## CuAl2-type Sn₂Fe, (101) surface plane, 4.1 Å thick
r2SCAN results
remark: not the ground state; doubtful: it includes the strain energy of another functional's geometry
surface energy: 0.69 J/m²

## body-centered cubic Au, (111) surface plane, 7.5 Å thick
PBEsol results
surface energy: 1.28 J/m²
experiment: Au (Fm-3m): mean surface energy 1.4 J/m² (solid-vapor)

## wurtzite ZnTe (space group P63mc), (10-10) surface, 14.8 Å film
PBE+D3(BJ) results
remark: doubtful: it includes the strain energy of another functional's geometry
surface energy: 0.42 J/m²
experiment: ZnTe (F-43m): surface energy 0.56 J/m² ((110) face, fracture energy, fracture experiments)

## hcp Ru, (101̄0) surface plane, 9.4 Å thick
PBE results
surface energy: 3.00 J/m²

## monoclinic PtIrSi₂ (space group P2₁/m), (001) surface plane, 12.2 Å thick
PBE results
surface energy: 1.85 J/m²

## monoclinic ZnHg₄CdSe₆ (space group Cm), (010) surface plane, 12.8 Å thick
MACE-MPA-0 (machine-learned potential) results
surface energy: 0.13 J/m²

## chalcopyrite InCuS₂ (space group I4̄2d), (110) surface plane, 5.9 Å thick
PBEsol results
remark: doubtful: it includes the strain energy of another functional's geometry
surface energy: 0.58 J/m²

## tetragonal ThSiO₄ (space group I4₁/amd), (110) surface plane, 10.1 Å thick
MACE-MPA-0 (machine-learned potential) results
surface energy: 1.11 J/m²

## WC-type WN, (112̄0) surface plane, 5.7 Å thick
PBE results
remark: doubtful: it includes the strain energy of another functional's geometry
surface energy: 1.71 J/m²

## Cu3In2AlO6 (space group C2/m), (100) surface, 15.2 Å film
PBEsol results
surface energy: 1.24 J/m²

## trigonal AlGaN₂ (space group P3m1), (112̄0) surface plane, 9.5 Å thick
SevenNet-0 (machine-learned potential) results
surface energy: 1.91 J/m²

## tetragonal WVGe₂Si₂ (space group P4/mmm), (110) surface plane, 6.8 Å thick
PET-OMAD-S (machine-learned potential) results
surface energy: 1.96 J/m²